- FeB-type TiSi: DFT-r2SCAN maximum first-shell Si–neighbour separation r$_{max}$ 2.755 Å